DFT results

Calculations on a neutral Cu vacancy in chalcopyrite CuGaTe2 (I-42d) (Cu-rich) with DFT-PBEsol yield an E_form of 0.07 eV.

With DFT (r2SCAN), we obtain for a neutral vacancy on the Ag sublattice in AgCdGaTe3 (Cm) (Ag-rich) an E_form of 0.33 eV.